First-principles data

Calculations on an ordered monolayer of the carboxylic acid C9H18O2 (R-COOH → RCOO* + ½ H2, R = octyl) on Cu(100) (clean surface) (molecular coverage 4.51 nm⁻², 2 per periodic cell) with BEEF-vdW on rev-vdW-DF2 geometries (remark: not checked against measurements) yield a reaction energy per molecule relative to the uncoated surface and gas-phase molecules (negative = favorable) of -1.14 eV and a bare-substrate work function of 4.73 eV.